Simulation summary

[DFT (r2SCAN)] CdZnTe2 (P-4m2): Fröhlich α for holes = 0.55, Fröhlich coupling constant αe = 0.28